Computed values

| formula | symmetry | case | theory | density of states N(E) averaged over approximately EF ± 0.2 eV [states/eV per atom] |
|---|---|---|---|---|
| Ca2Zn3Al(010) slab | Cm | 4.5 Å slab | DFT (LDA) | 0.678 |
| HfGa2(010) slab | Cmmm | 12.7 Å slab | DFT (r2SCAN) | 0.303 |
| Pd5Se(010) slab | C2/m | 10.8 Å slab | hybrid DFT (HSE06) | 0.569 |
| NbMoSe3Te | Pmn21 | freestanding sheet, 2-layer | r2SCAN+rVV10 | 0.757 |